Task: estimate the r2SCAN result for the lanthanum ruthenium iron oxide LaRu2FeO6 (space group R3, No. 146) ((0001) biaxial strain, ε = +2.4%).
Answer: strain along the (0001) plane normal -3.575 %

Task: estimate the r2SCAN result for CoBa2B2O6 (space group R-3m, No. 166) ((0001) biaxial strain, ε = +1.2%).
Answer: strain along the (0001) plane normal -1.053 %

Q: What does PBEsol give for the chromium zirconium selenide Cr4ZrSe8 (space group P-3m1, No. 164) ((0001) biaxial strain, ε = +2.25%)?
A: The strain along the (0001) plane normal is -1.661 %.

Q: What does PBEsol give for Zn3PrBi2 (space group P-3m1) (+3.6% biaxial strain in the (0001) plane)?
A: The strain along the (0001) plane normal is -2.460 %.

Q: What does r2SCAN give for the indium gallium phosphide InGaP2 (space group P3m1, No. 156) ((0001) biaxial strain, ε = -1.5%)?
A: The strain along the (0001) plane normal is 0.653 %.

Q: What does r2SCAN give for AlPO4 (space group P6422) (+1% biaxial strain in the (0001) plane)?
A: The strain along the (0001) plane normal is -1.277 %.

Q: What does r2SCAN give for intermetallic Pd2Pb (space group P6_3/mmc, No. 194) ((0001) biaxial strain, ε = -2%)?
A: The strain along the (0001) plane normal is 1.887 %.

Q: What does r2SCAN give for Zn3HgSTe3 (space group R3m, No. 160) ((0001) biaxial strain, ε = -0.75%)?
A: The strain along the (0001) plane normal is 0.488 %.